With DFT-HSE06, we obtain for an Al substitutional on Ga complexed with interstitial O in GaInO4Zn in P2/m (with its cations ordered, net spin 1 μB at charge -1 and 0 μB at charge -2, in a metastable form at charge -2) (remark: one charge is never the lowest (negative U); the pair isn't bound at some charges; one vibration describes it poorly; from an extrapolated curve; such barriers missed their lab check, and real ones can be far lower) a classical capture barrier from the configuration-coordinate curves (hole capture at charge -2) of 0.67 eV.

Calculations on the ligand transfer F* + SiHCl(CH3)2 → Cl* + SiHF(CH3)2, which hands Cl to a top Pb atom (originally bonded to 7 F) on β-PbF2(111) (1.35 nm² cell) with HSE06-D3(BJ)//r2SCAN+rVV10 (remark: r2SCAN+rVV10 missed its lab check on barriers; a more strongly bound state lies off this path) yield an overall barrier (largest rise from any state to a later one, desorption included) of 0.63 eV.

With rev-vdW-DF2, we obtain for the reaction Co(tmeda)* → Co(CH3N(CH3)CH2CHN(CH3)CH3)* + H* on Co/Si-terminated CoSi2(110) (tmeda: tetramethylethylenediamine) (remark: this method missed its lab check) an activation barrier from the adsorbed reactant of 0.77 eV.

Calculations on one Se atom on free-standing graphene with a divacancy whose 4 rim atoms are replaced by N (where it lands) with RPBE-D3(0) on r2SCAN+rVV10 geometries (remark: the spin state depends on the k-mesh) yield a net spin moment of 0.79 μB.